{"compound": "wurtzite zinc oxide", "space_group": "P63mc", "system": "S-vacancy pair (S_O–V_O), charge +1, spin 1/2, about Cs symmetry, nucleus: Zn with 2 O at 1.93 Å and 1 S at 2.24 Å, with the most spin", "method": "DD-PBE0 on HSE06 geometries", "remark": "this charge is never the stable one", "quadrupole coupling constant of ⁶⁷Zn [MHz]": 32.5, "Voronoi spin population of the atom [electrons]": 0.195}